{"formula": "bulk CdTe (F-43m) in which 1.56% of the tellurium sites are occupied by antimony (impurity density 2.3×10²⁰ cm⁻³)", "case": "ordered doping with neutral centers, lattice parameters constrained to undoped r2SCAN+rVV10 values, excluding spin-orbit coupling", "xc": "TASK on r2SCAN geometries", "remark": "not checked against measurements; its carriers are neither clearly free nor bound", "unfolded valence-band dispersion velocity relative to the undoped valence band, at the energy where one hole per dopant would be accommodated": 0.80, "spectral weight retained by the unfolded valence band at the level one hole per dopant would reach [%]": 56, "valence-band weight on Sb at the depth one hole per dopant would empty the band to [%]": 19, "share of the band on the replaced atom before doping, valence band, at the level that one hole per dopant would reach [%]": 1.3}
{"formula": "Bi-substituted In2O3 (Ia-3, 1.56% of In atoms replaced, dopant density 4.8×10²⁰ cm⁻³)", "case": "ordered array of neutral impurities, 6 nearest-neighbor O, pure host's r2SCAN lattice, local symmetry -3, spin-orbit coupling neglected", "xc": "DFT-r2SCAN", "remark": "not checked against measurements; another form is close in energy, and other methods may prefer it", "v_doped/v_undoped (conduction band velocity, supercell folding corrected, at the filling level for one electron per dopant)": 0.93, "retained spectral weight (unfolded conduction band, at the level for 1 electron/dopant) [%]": 88, "bismuth admixture in the conduction band at the level reached if each dopant gave one electron [%]": 1.4, "CB weight on replaced host atom (undoped, at E_F for n = N_dopant) [%]": 0.9}
{"formula": "SiGe (F-43m) with V on 3.12% of the Ge sites (7.3×10²⁰ cm⁻³)", "case": "ordered alloy, periodic array of neutral dopants, at the undoped r2SCAN lattice, no spin-orbit coupling", "xc": "LAK on r2SCAN geometries", "remark": "not checked against measurements; the mass is rough, as the band is strongly mixed", "Fermi-surface band velocity as a fraction of the undoped band's, corrected for folding by the dopant superlattice": 0.71}
{"formula": "zirconium-doped α-Ga2O3 (R-3c), 6.25% Ga-site substitution, 2.6×10²¹ cm⁻³", "case": "periodically repeated neutral dopants, lattice constants fixed at the undoped r2SCAN values, no SOC", "xc": "HSE06 on r2SCAN geometries", "remark": "not checked against measurements", "Fermi-surface band velocity as a fraction of the undoped band's, corrected for folding by the dopant superlattice": 0.83, "unfolded spectral weight at the Fermi wave vector k_F [%]": 71, "zirconium admixture in the band at the Fermi energy [%]": 15, "fraction of the band on the replaced host atom prior to doping, at the Fermi surface [%]": 3.2}
{"formula": "AlAs (F-43m) with C on 1.56% of the Al sites (3.4×10²⁰ cm⁻³)", "case": "periodic array of neutral dopants, at the undoped r2SCAN lattice, no spin-orbit coupling", "xc": "TASK on r2SCAN geometries", "remark": "not checked against measurements", "v_doped/v_undoped (conduction band velocity, supercell folding corrected, at the filling level for one electron per dopant)": 0.80, "retained spectral weight (unfolded conduction band, at the level for 1 electron/dopant) [%]": 76, "carbon admixture in the conduction band at the level reached if each dopant gave one electron [%]": 11, "CB weight on replaced host atom (undoped, at E_F for n = N_dopant) [%]": 0.9}
{"formula": "3C polytype of SiC (F-43m) in which beryllium substitutes for 1.56% of the silicon atoms (7.6×10²⁰ dopants per cm³)", "case": "without spin-orbit coupling, r2SCAN cell size and shape kept as before doping, periodically spaced neutral dopants, local point group 3m", "xc": "LAK on r2SCAN geometries", "remark": "not checked against measurements; another form is close in energy, and other methods may prefer it; the mass is rough, as the band is strongly mixed", "Fermi-surface band velocity as a fraction of the undoped band's, corrected for folding by the dopant superlattice": 0.85}
{"formula": "hydrogen-doped cubic SrTiO3 (space group Pm-3m), 2.08% O-site substitution, 1.0×10²¹ cm⁻³", "case": "periodically repeated neutral dopants, lattice constants fixed at the undoped r2SCAN values, no SOC", "xc": "LAK on r2SCAN geometries", "remark": "not checked against measurements", "Fermi-surface band velocity as a fraction of the undoped band's, corrected for folding by the dopant superlattice": 0.95, "unfolded spectral weight at the Fermi wave vector k_F [%]": 98, "hydrogen admixture in the band at the Fermi energy [%]": 0.0, "fraction of the band on the replaced host atom prior to doping, at the Fermi surface [%]": 0.0}
{"formula": "2H-WSe2 (space group P63/mmc) doped with 2.0×10²¹ cm⁻³ bromine occupying 6.25% of the selenium sites", "case": "bulk layered compound, periodic impurities in the neutral charge state, lattice vectors from r2SCAN+rVV10 before doping, SOC off", "xc": "LAK on r2SCAN+rVV10 geometries", "remark": "not checked against measurements; the band is ill-defined at some k-points; the mass is rough, as the band is strongly mixed", "Fermi-surface band velocity as a fraction of the undoped band's, corrected for folding by the dopant superlattice": 0.91}
{"formula": "Zn2SnO4 (P4122) with 6.25% of the Sn atoms replaced by Ge (7.7×10²⁰ cm⁻³)", "case": "periodically repeated neutral dopants, lattice constants fixed at the undoped r2SCAN values, no SOC", "xc": "TASK on r2SCAN geometries", "remark": "not checked against measurements", "v_doped/v_undoped (conduction band velocity, supercell folding corrected, at the filling level for one electron per dopant)": 1, "retained spectral weight (unfolded conduction band, at the level for 1 electron/dopant) [%]": 100, "germanium admixture in the conduction band at the level reached if each dopant gave one electron [%]": 1.2, "CB weight on replaced host atom (undoped, at E_F for n = N_dopant) [%]": 1.5}
{"formula": "bulk ZnSe (F-43m) in which 3.12% of the selenium sites are occupied by iodine (impurity density 6.9×10²⁰ cm⁻³)", "case": "periodically repeated neutral dopants, lattice constants fixed at the undoped r2SCAN values, no SOC", "xc": "TASK on r2SCAN geometries", "remark": "not checked against measurements", "Fermi-surface band velocity as a fraction of the undoped band's, corrected for folding by the dopant superlattice": 1, "unfolded spectral weight at the Fermi wave vector k_F [%]": 96, "iodine admixture in the band at the Fermi energy [%]": 1.0, "fraction of the band on the replaced host atom prior to doping, at the Fermi surface [%]": 1.7}
{"formula": "bulk ZnTe (F-43m) in which 1.56% of the zinc sites are occupied by indium (impurity density 2.8×10²⁰ cm⁻³)", "case": "ordered doping with neutral centers, lattice parameters constrained to undoped r2SCAN+rVV10 values, excluding spin-orbit coupling", "xc": "DFT-r2SCAN", "remark": "not checked against measurements; its carriers are neither clearly free nor bound", "v_doped/v_undoped (conduction band velocity, supercell folding corrected, at the filling level for one electron per dopant)": 0.99, "retained spectral weight (unfolded conduction band, at the level for 1 electron/dopant) [%]": 90, "indium admixture in the conduction band at the level reached if each dopant gave one electron [%]": 0.7, "CB weight on replaced host atom (undoped, at E_F for n = N_dopant) [%]": 0.8}
{"formula": "BAs (F-43m) with a substitutional sulfur concentration of 2.3×10²¹ cm⁻³ (6.25% of the arsenic sublattice)", "case": "periodically repeated neutral dopants, lattice constants fixed at the undoped r2SCAN values, no SOC", "xc": "TASK on r2SCAN geometries", "remark": "not checked against measurements", "Fermi-surface band velocity as a fraction of the undoped band's, corrected for folding by the dopant superlattice": 0.97, "unfolded spectral weight at the Fermi wave vector k_F [%]": 92, "sulfur admixture in the band at the Fermi energy [%]": 9.1, "fraction of the band on the replaced host atom prior to doping, at the Fermi surface [%]": 3.5}
{"formula": "bulk GaSb (F-43m) in which 3.12% of the gallium sites are occupied by calcium (impurity density 5.5×10²⁰ cm⁻³)", "case": "q = 0 dopants in a periodic supercell, undoped-host r2SCAN+rVV10 lattice parameters, 3m site symmetry, scalar-relativistic", "xc": "LAK on r2SCAN geometries", "remark": "not checked against measurements; another form is close in energy, and other methods may prefer it", "Fermi-surface band velocity as a fraction of the undoped band's, corrected for folding by the dopant superlattice": 0.90, "unfolded spectral weight at the Fermi wave vector k_F [%]": 75, "calcium admixture in the band at the Fermi energy [%]": 1.1, "fraction of the band on the replaced host atom prior to doping, at the Fermi surface [%]": 0.8}
{"formula": "β-Ga2O3 (C2/m) with 4.17% As occupancy of the Ga sublattice (N_As = 1.6×10²¹ cm⁻³)", "case": "charge-neutral periodic doping, site bonded to 6 oxygen atoms, cell fixed to the undoped r2SCAN lattice, dopant site symmetry m, no spin-orbit interaction", "xc": "HSE06 on r2SCAN geometries", "remark": "not checked against measurements; another form is close in energy, and other methods may prefer it", "v_doped/v_undoped (conduction band velocity, supercell folding corrected, at the filling level for one electron per dopant)": 0.95, "retained spectral weight (unfolded conduction band, at the level for 1 electron/dopant) [%]": 89, "arsenic admixture in the conduction band at the level reached if each dopant gave one electron [%]": 1.9, "CB weight on replaced host atom (undoped, at E_F for n = N_dopant) [%]": 2.1}
{"formula": "bulk AlSb (F-43m) in which 3.12% of the antimony sites are occupied by tellurium (impurity density 5.4×10²⁰ cm⁻³)", "case": "ordered doping with neutral centers, lattice parameters constrained to undoped r2SCAN+rVV10 values, excluding spin-orbit coupling", "xc": "DFT-r2SCAN", "remark": "not checked against measurements", "Fermi-surface band velocity as a fraction of the undoped band's, corrected for folding by the dopant superlattice": 0.98, "unfolded spectral weight at the Fermi wave vector k_F [%]": 92, "tellurium admixture in the band at the Fermi energy [%]": 4.0, "fraction of the band on the replaced host atom prior to doping, at the Fermi surface [%]": 1.7}
{"formula": "4H-SiC:Tl (P63mc, 1.56% of C sites, [Tl] = 7.6×10²⁰ cm⁻³)", "case": "uncharged dopants in a regular array, each on a hexagonal site next to 4 silicon atoms, r2SCAN lattice as before doping, 3m symmetry at the dopant, SOC ignored", "xc": "LAK on r2SCAN geometries", "remark": "not checked against measurements; another form is close in energy, and other methods may prefer it", "unfolded valence-band dispersion velocity relative to the undoped valence band, at the energy where one hole per dopant would be accommodated": 0.92, "spectral weight retained by the unfolded valence band at the level one hole per dopant would reach [%]": 84, "valence-band weight on Tl at the depth one hole per dopant would empty the band to [%]": 0.4, "share of the band on the replaced atom before doping, valence band, at the level that one hole per dopant would reach [%]": 1.2}